Calculated properties

At the r²SCAN level, the (102) surface of LaMoO5 (P21/c) shows a surface energy of 0.52 J/m^2. At the r2SCAN+rVV10 level, the tetragonal HgMgS2 (101) surface (I-42d, No. 122) shows a surface energy of 0.67 J/m^2. According to r²SCAN, the orthorhombic BiSn3Pr2 (102) surface (Amm2, No. 38) has a surface energy of 0.67 J/m^2. According to r2SCAN+rVV10, the monoclinic ThIn2Se3 (101) surface (P21/m, No. 11) has a surface energy of 0.24 J/m^2.